DFT results

When CaSeO4 in I-4 is calculated with rSCAN, the calculated smallest valence-to-conduction band gap at the same k-point is 5.068 eV.
When RuPt in Pmma, #51 is calculated with BEEF-vdW, the calculated band gap is 0.00 eV.
We ran WC on ZrTa3Ge2 in Fmm2, #42 (remark: doubtful: it includes the strain energy of another functional's geometry) and found that its formation energy per atom is -0.43 eV atom⁻¹.
We ran DFT-LDA on TaNb2Mn3 in P4/mmm, #123 and found that its density of electronic states g(E) within roughly 0.2 eV on either side of the Fermi level is 0.343 states/eV per atom.